Simulation summary

CGe$_3$Si (Imm2) | HSE | volume: 18 Å³/atom
Al$_3$BN$_4$ (R3m) | HSE | calculated band gap: 4.2 eV